Calculated properties

Ag2ZnSiSeTe3 [Cm] by DFT (PBEsol) -> bulk elastic modulus 52 GPa